Calculated properties

formula & space group & system & method & remark & result \\
\hline
GaAlPt2Hf4 & Pmmm, #47 & 2:2 superlattice & PBEsol & - & near-Fermi-level density of states (DOS, window half-width ≈ 0.4 eV) 0.864 states/eV per atom \\
Ni2GeSi & P21/m, #11 & - & LDA & doubtful: it includes the strain energy of another functional's geometry & formation energy -0.47 eV atom⁻¹ \\
InGaO2 & - & sheet & PBE & doubtful: it includes the strain energy of another functional's geometry & formation energy -1.19 eV atom⁻¹ \\
WS2 & - & sheet, two layers, turned 180°, S over W & r²SCAN+rVV10 & - & E_vac − E_CBM 3.96 eV \\